Computed values

1. In2AlN2As [P3m1], on the lattice of In2AlN2P: PBEsol (remark: without LO-TO splitting) ω_max(Γ) 727 1/cm